{"compound": "amorphous In-Ga-O with In:Ga = 1:5", "system": "Ga atom (bonded to 4 O at 1.81 to 1.84 Å), defect-free quenched configuration #6", "method": "HSE06 on r2SCAN geometries", "remark": "such values missed their lab check; a learned potential made the glass", "quadrupole coupling C_Q of ⁷¹Ga [MHz]": -7.1}